formula & space group & system & functional & summed spin population Σρ(Cl) [electrons] & summed spin population Σρ(O) [electrons] & summed spin population Σρ(Zr) [electrons] \\
\hline
monoclinic zirconium oxide & P21/c & nearest-neighbor Cl_O–V_O pair, -2 charge state, spin-1/2, at O sites with 4 and 3 Zr neighbors at average distances of 2.21 and 2.09 Å respectively, near-C1 symmetry & r²SCAN on HSE06 geometries & 0.01 & 0.26 & 0.73 \\